formula	space group	system	functional	remark	result
tetragonal Sr$_{2}$Fe$_{2}$OS$_{2}$F$_{2}$	I4/mmm, No. 139	-	MACE-MPA-0 (machine-learned potential)	-	lowest q = 0 optical phonon frequency ν$_{opt}$ (minus sign if imaginary) 41.53 1/cm
H$_{4}$NF-III	-	-	AFQMC	-	cohesive energy E$_{c}$ 3.448 eV per atom
rhombohedral SnHfO$_{3}$	R3m, No. 160	-	SevenNet-l3i5 (machine-learned potential)	-	Debye characteristic temperature from elastic data 345.3 K
cubic YCo$_{2}$Sn	Fm-3m, No. 225	-	DFT-HSE06	-	magnetic moment 0.83 μB/atom
tetragonal Mg$_{2}$AgInSe$_{4}$	I-42m, No. 121	pressure: 3 GPa	AM05	-	calculated E$_{g}$ (direct) 1.332 eV
tetragonal ordered Sn$_{0.125}$Si$_{0.875}$	P-4m2, No. 115	(001) biaxial strain, ε$_{∥}$ = +2.4%, ε$_{⊥}$ = 0	PBE0	-	calculated band gap 1.59 eV
orthorhombic Be$_{2}$CdS$_{2}$Se	Cmc2$_{1}$, No. 36	-	SG4	doubtful: it includes the strain energy of another functional's geometry	formation energy from the elements -0.79 eV per atom
tetragonal BeCuAgGeS$_{4}$	I-4, No. 82	constrained to the BeCuAgGeSe$_{4}$ lattice	DFT-HSE06	-	calculated band gap 1.38 eV